Simulation summary

* 3C-SiC, biaxially strained by +3% in the (111) plane: PBE electron effective mass 0.30 m_0 [expt.: unstrained SiC (zincblende, F-43m): electron mass = 0.31 m_e]